{"compound": "Ga vacancy close to the interface between an amorphous Al2O3 layer and the amorphous InGa3Zn2O8 beneath it", "system": "in the amorphous InGa3Zn2O8, 2.2 Å away from interface 1", "method": "TASK", "remark": "one site in one model; a metastable level in HSE06; the glass itself may hold the carrier; the defect moves or rebonds away from this site; the same calculation in HSE06 missed its lab check", "thermodynamic transition level ε(-2/-3) relative to the valence band maximum of amorphous InGa3Zn2O8 [eV]": 0.34}
{"compound": "V_O defect in the interface region of a-HfO2 on a-InGa3Zn2O8", "system": "0.9 Å deep in the a-HfO2 layer measured from interface 2, bonded to 2 Hf and 1 Zn", "method": "TASK", "remark": "one site in one model; one charge is only metastable; not converged with the cell's size; a lower structure may be missing; the same calculation in HSE06 missed its lab check", "thermodynamic transition level ε(+2/+1) relative to the valence band maximum of amorphous InGa3Zn2O8 [eV]": 2.99}